First-principles data

r2SCAN+rVV10 gives Bi substituting for Mo (site 1 of 2) in Mo2VSnS8 (P3m1) (1 in 6) (remark: doubtful) a total spin magnetic moment of the cell of 3.499 Bohr magnetons.
DFT (r2SCAN) predicts that a Se-on-As substitution (site 2 of 2) in In$_{8}$P$_{5}$As$_{2}$Sb (Amm2, #38) (Se doping level: 25%) has a lattice parameter along the a axis of 8.572 Å, a unit cell dimension b of 8.575 Å, a c-axis lattice parameter of 12.13 Å, a ⟨d$_{NN}$⟩ (dopant site, 4-fold coordination) of 2.733 Å and a change in average atomic volume of 1.301 %.
HSE03 gives NbW$_{4}$ (C2/m, #12) a density of states within about 0.2 eV of the Fermi energy of 0.335 states/eV per atom.
hybrid DFT (HSE06) gives the neutral Sr vacancy in SrCuGaN (P4/nmm, #129) (32-atom supercell, referenced to the pure elements) (remark: doubtful: it includes the strain energy of another functional's geometry) an energy of formation of 4.01 eV.
hybrid DFT (HSE06) gives the neutral B vacancy in sodium orthothioborate (C2/c, #15) (28-atom simulation cell) a theoretical E$_{gap}$ (HOMO-LUMO) of 0.000 eV.
HSE03 gives a Pd-on-Ti substitution in titanium mononitride (Pd doping level: 12.5%) a density of states within about 0.4 eV of the Fermi energy of 0.363 states/eV per atom.
DFT-PBEsol gives a neutral Zn vacancy (next to 2 Mo and 8 Zn) in Mo2Zn9Al3 (P-3m1) (42-atom cell, from the pure elements) an energy of formation of 1.19 eV.
DFT (r2SCAN) predicts that a (101) slab of Pt$_{4}$Ag (t$_{film}$ ≈ 10 Å, surface ∥ parent {531}_cubic) has a vacuum work function of 5.16 eV.